## YAgSb2 (space group P4/nmm, no. 129), (100) facet, 8.6 Å thick film
CHGNet 0.3.0 (machine-learned potential) results
E_surf: 0.44 J/m2

## Y5Ru2 (space group C2/c, no. 15), (001) facet, 7.1 Å thick film
PET-OMat-S (machine-learned potential) results
E_surf: 1.13 J/m2

## cadmium antimonide (space group Pbca, no. 61), (001) facet, 4.4 Å thick film
DFT-PBE results
E_surf: 0.27 J/m2

## MoSi2-type Ti2Zn, (001) facet, 10.7 Å thick film
DFT-PBE results
remark: doubtful: it includes the strain energy of another functional's geometry
E_surf: 2.29 J/m2

## Fe4Co (space group I4/mmm, no. 139), (001) facet, 14.1 Å thick film
DFT-PBEsol results
E_surf: 3.07 J/m2

## Ga3AsSb2 (space group Cmc21, no. 36), (110) facet, 12.4 Å thick film
DFT-r2SCAN results
remark: doubtful: it includes the strain energy of another functional's geometry
E_surf: 0.50 J/m2

## ZrHf3O8 (space group Cmmm, no. 65), (010) facet, 6.9 Å thick film
DFT-PBE results
E_surf: 0.77 J/m2

## CdZnO2 (space group P3m1, no. 156), (11-20) facet, 3.4 Å thick film
PBEsol+D3(BJ) results
remark: doubtful: it includes the strain energy of another functional's geometry
E_surf: 0.86 J/m2

## ZrTaC2 (space group R-3m, no. 166), (11-20) facet, 6.4 Å thick film
MACE-MPA-0 (machine-learned potential) results
E_surf: 2.94 J/m2

## L10 FeNi, (110) facet, 3.5 Å thick film
DFT-r2SCAN results
remark: doubtful: it includes the strain energy of another functional's geometry
E_surf: 2.53 J/m2

## B2Te5 (space group I4/m, no. 87), (100) facet, 3.8 Å thick film
DFT-PBEsol results
remark: doubtful: the cell's symmetry or starting geometry may have kept it from a lower structure
E_surf: 0.37 J/m2

## Mg3Li2Au (space group P-3m1, no. 164), (10-10) facet, 4.0 Å thick film
DFT-PBE results
remark: doubtful: it includes the strain energy of another functional's geometry
E_surf: 0.88 J/m2

## In3PAs2 (space group Imm2, no. 44), (010) facet, 12.8 Å thick film
PET-OMat-S (machine-learned potential) results
E_surf: 0.45 J/m2

## AgCuSn (space group I4/mmm, no. 139), (001) facet, 13.3 Å thick film
DFT-r2SCAN results
remark: doubtful: it includes the strain energy of another functional's geometry
E_surf: 0.80 J/m2

## rock-salt lutetium monoselenide (space group Fm-3m, no. 225), (110) facet, 9.8 Å thick film
DFT-PBE results
remark: doubtful: it includes the strain energy of another functional's geometry
E_surf: 0.76 J/m2

## Mg3ZnO4 (space group I4/mmm, no. 139), (100) facet, 10.7 Å thick film
MACE-MPA-0 (machine-learned potential) results
E_surf: 0.71 J/m2

## CuAlH4 (space group Cmmm, no. 65), (100) facet, 5.9 Å thick film
PBE+D3(BJ) results
remark: doubtful: it includes the strain energy of another functional's geometry
E_surf: 1.06 J/m2

## antifluorite potassium sulfide, (111) facet, 17.0 Å thick film
TPSS results
remark: doubtful: it includes the strain energy of another functional's geometry
E_surf: 0.15 J/m2

## Zr2CN (space group P4/nmm, no. 129), (100) facet, 8.2 Å thick film
SevenNet-0 (machine-learned potential) results
E_surf: 2.56 J/m2

## PdSn (space group Pnma), (010) surface, 3.9 Å film
PET-OMat-S (machine-learned potential) results
E_surf: 0.80 J/m2

## AlB2N3 (space group Cm), (010) surface, 5.3 Å film
DFT (LDA) results
E_surf: 1.70 J/m2

## HfTi2N3 (space group I4/mmm, no. 139), (110) facet, 8.7 Å thick film
MACE-MPA-0 (machine-learned potential) results
E_surf: 1.31 J/m2

## GdYN2 (space group P4/mmm, no. 123), (110) facet, 4.9 Å thick film
SevenNet-0 (machine-learned potential) results
E_surf: 0.81 J/m2

## rhombohedral Sb (space group R-3m), (0001) surface, 11.1 Å film
DFT (LDA) results
remark: doubtful: it includes the strain energy of another functional's geometry
E_surf: 0.35 J/m2

## RuCuAl2 (space group P4/mmm), (110) surface, 8.7 Å film
DFT-PBE results
E_surf: 1.58 J/m2

## zinc-blende gallium antimonide (space group F-43m, no. 216), (110) facet, 13.2 Å thick film
rSCAN results
remark: doubtful: it includes the strain energy of another functional's geometry
E_surf: 0.55 J/m2

## Hg2SeTe (space group P3m1), (11-20) surface, 9.1 Å film
DFT-PBE results
E_surf: 0.07 J/m2

## B2 ruthenium monosilicide, (110) facet, 12.4 Å thick film
SevenNet-0 (machine-learned potential) results
E_surf: 0.65 J/m2

## NiSi (space group Pmmn), (001) surface, 14.0 Å film
DFT-r2SCAN results
E_surf: 2.01 J/m2

## CoMnAs2 (space group Pmn21, no. 31), (100) facet, 5.2 Å thick film
DFT (LDA) results
remark: doubtful: it includes the strain energy of another functional's geometry
E_surf: 1.81 J/m2

## TaNbRu2 (space group P4/mmm, no. 123), (110) facet, 8.7 Å thick film
DFT-PBE results
E_surf: 2.36 J/m2

## B1 scandium nitride, (001) facet, 11.2 Å thick film
vdW-DF2 results
remark: doubtful: it includes the strain energy of another functional's geometry
E_surf: 1.14 J/m2